According to HSE06+D3(BJ), Rh3P3I5Cl [P31m] has a formation energy of -0.7 eV per atom.

At the PET-OMat-S (machine-learned potential) level, Al2STe2 [Imm2] shows a formation energy of -0.6 eV per atom.

According to HSE06, eta-Ti3N2 [R-3m] has a formation energy of -1.6 eV per atom.

At the PET-OMAD-S (machine-learned potential) level, Ta2NbPd6Al3 [Cmmm] shows a formation energy of -0.6 eV per atom.

At the r2SCAN level, HfPd2Au [I4/mmm] shows a formation energy of -0.8 eV per atom.

According to r2SCAN, Mg2CdHgZnS5 [Cm] has a formation energy of -1.1 eV per atom.

According to r2SCAN, InGa4NAs4 [R3m] has a formation energy of -0.3 eV per atom.

According to vdW-DF2, Mg4ZnCdSe6 [C2/m] has a formation energy of -1.0 eV per atom.

At the r²SCAN+rVV10 level, FePt2Pd [P4/mmm] (remark: not the ground state) shows a formation energy of -0.3 eV per atom.

At the HSE06 level, BaSrZnTeO6 [Cm] shows a formation energy of -2.1 eV per atom.

At the PBEsol level, CdHg2ZnTe4 [Amm2] shows a formation energy of -0.3 eV per atom.

At the HSE06 level, SrCu2SiTe4 [I222] shows a formation energy of -0.6 eV per atom.

According to r²SCAN+rVV10, ordered Cd0.5Hg0.5Se [R3m] has a formation energy of -0.2 eV per atom.

According to LAK, TaSiC2 [R3m] has a formation energy of 0.0 eV per atom.

According to BEEF-vdW, NbWGeC3 [P3m1] has a formation energy of 0.4 eV per atom.

According to r2SCAN, AlRhH6 [R-3m] has a formation energy of 0.3 eV per atom.

According to HSE06, Mo2Ir [I4/mmm] (remark: doubtful: it includes the strain energy of another functional's geometry) has a formation energy of -0.1 eV per atom.

At the TPSS level, KAsTe2 [R3m] shows a formation energy of -0.4 eV per atom.

At the RPA@PBEsol level, MnFe2Sn [Fm-3m] (remark: not the ground state; doubtful: it includes the strain energy of another functional's geometry) shows a formation energy of 0.1 eV per atom.

At the r²SCAN+D3(BJ) level, In2Ga2Te3Se3 [Cm] shows a formation energy of -0.5 eV per atom.

At the r2SCAN level, TiNi2Si [P63/mmc] shows a formation energy of -0.7 eV per atom.

According to r²SCAN+D3(BJ), CaAgSCl [R-3m] has a formation energy of -1.7 eV per atom.

According to PET-MAD-S 1.6 (machine-learned potential), Zr2N [Pnnm] has a formation energy of -1.4 eV per atom.

According to HSE06, Ca2FeO3 [P-3m1] has a formation energy of -2.5 eV per atom.

At the PBEsol level, Li2YLuS4 [I-4m2] shows a formation energy of -1.9 eV per atom.

At the HSE06 level, Ti2RuRh [Fm-3m] (remark: doubtful: it includes the strain energy of another functional's geometry) shows a formation energy of -0.9 eV per atom.

At the r²SCAN+D3(BJ)-ATM level, BaMg2AgGa [I4mm] shows a formation energy of -0.3 eV per atom.

According to r2SCAN, Mg2PdAuAl [C2/c] has a formation energy of -0.6 eV per atom.

At the MACE-MPA-0 (machine-learned potential) level, D1a MoNi4 shows a formation energy of -0.1 eV per atom.

At the PBEsol level, RbCsK3F5 [Cm] shows a formation energy of -2.7 eV per atom.

According to r²SCAN+rVV10, Fe6GaGe [P4/mmm] has a formation energy of -0.1 eV per atom.

According to r2SCAN, Fe3GaAl2 [P4/mmm] (remark: doubtful: it relaxed to a cell whose proportions differ from the given one's by over 8%) has a formation energy of -0.1 eV per atom.